{"formula": "monoclinic NiTa2S2O4", "sg": "Cm, No. 8", "xc": "r²SCAN", "remark": "doubtful: the cell and its end members may not have kept one structure", "formation energy referenced to the P42/mnm phases of NiTa2O6 and NiTa2S6 [meV/atom]": 126.6}